First-principles data

GaN, Ca_Ga–B_Ga center, charge 0, spin 1/2, about Cs symmetry, nucleus: Ga with 4 N at 1.95 Å, 3.46 Å from the atom with the most spin; DD-PBE0 on HSE06 geometries (remark: the isotropic part lacks core polarization); gallium-69 contact hyperfine constant -9.49 MHz; ⁶⁹Ga anisotropic hyperfine parameter b (A∥ = a + 2b) 0.49 MHz